DFT results

Fe8NbY3 (Cm, no. 8), Nb_Fe^{0} (site 1 of 4), 36-atom supercell, referenced to the pure elements | r²SCAN | formation energy: 0.63 eV
Al5As3Sb2 (Cm, no. 8) | GGA-PBEsol | bulk modulus B: 64 GPa
F12KPt2Rb (R-3m, no. 166) | BLYP | near-Fermi-level density of states (DOS, window half-width ≈ 0.4 eV): 0.900 states/eV per atom
Cl3FrTl (R-3, no. 148), Rb_Fr, on 1 of 6 sublattice sites | r²SCAN | computed largest gap near E_F: 1.613 eV | computed E_LUMO − E_HOMO: 1.452 eV
Cu2S4SiSr (I-42m, no. 121), (100) surface, t_film = 12.3 Å | DFT-LDA | E_vac − E_VBM: 4.87 eV
Rb2ZrBr6 (Fm-3m), (111) surface, 6.1 Å film | HSE | computed E_g^dir: 4.134 eV
Cs2TaBr3ClI2 (Fmm2) | r²SCAN | avg. NN distance (Br): 2.574 angstrom
GeO2 (C2/m, no. 12), (100) surface, t_film = 13.7 Å | GGA-PBEsol | EA: 6.13 eV